AlSb (aluminum antimonide) by GW (G0W0 from PBE) → calculated E_g^dir 2.352 eV; vs observed: smallest direct gap 2.22 eV (single crystal, 300 K, p-type, electroreflectance)
CsCoCl3 (cesium cobalt trichloride) (R-3m, No. 166), constrained to the CsMnCl3 lattice by DFT-PBEsol → largest local spin magnetic moment μ_spin 2.492 μ_B; vs observed: unstrained CsCoCl3 (phase not stated): ordered moment 3 μB (powder, for Co, 4.2 K, neutron diffraction)
LiBiO2 (I41/amd, No. 141) by MS2 → calculated E_g^dir 0.281 eV
InTe (indium monotelluride) (P-6m2, No. 187), +1.5% biaxial strain parallel to (0001), zero out-of-plane strain by PBE+D3(BJ) → strain energy per atom 2.605 meV per atom, average in-plane stress (tensile positive) 0.936 GPa